{"formula": "monoclinic (P21/c) ZrO2 with Sc on 3.12% of the cation sites and Nb on 3.12% of the cation sites", "case": "stress-free, one quasi-random Zr30ScNbO64 cell", "xc": "HSE06", "remark": "not checked against measurements", "pseudocubic short-axis length [Å]": 5.142, "b_pc (a_pc ≤ b_pc ≤ c_pc) [Å]": 5.189, "longest pseudocubic lattice parameter [Å]": 5.319}
{"formula": "pseudomorphic Fe on V(100)", "xc": "r2SCAN+rVV10", "remark": "this method missed its lab check on wetting; the slab's magnetism may be an artefact", "formation energy per atom of monolayer 1 relative to the unstrained bulk metal (negative = wetting) [eV]": -0.14, "surface energy change Δγ at 1 ML, with the film metal referenced to its bulk [J m⁻²]": -0.25, "E_b per atom at 1 ML vs. free atoms (positive = bound) [eV]": 5.02}
{"formula": "the gas-phase dissociative electron attachment e⁻ + SiCl3(dmae) → SiCl2(dmae) + Cl⁻", "case": "dmae: 2-dimethylaminoethoxo", "xc": "PBE0-D3(BJ)//ωB97X-D3(BJ)", "remark": "not checked against measurements", "0 K thermochemical threshold energy [eV]": 0.86}
{"formula": "a-InGaZnO (In:Ga:Zn = 3:2:1)", "case": "O atom (bonded to 1 In, 1 Ga and 1 Zn; 2.84 Å from the defect) at an O vacancy holding two H (charge 0; as two H on metals; the missing O was bonded to 2 In and 1 Zn; nearest metals In at 2.0 Å, Zn at 2.3 Å, In at 2.4 Å, Ga at 2.8 Å and Ga at 3.4 Å)", "xc": "r2SCAN", "remark": "not checked against measurements; a learned potential made the glass; with the core hole its sign may differ", "initial-state O 1s core-level binding energy shift relative to the O average in the defect-free film [eV]": -0.29, "initial-state O 1s core-level binding energy shift relative to the same atom in the defect-free structure [eV]": 0.36}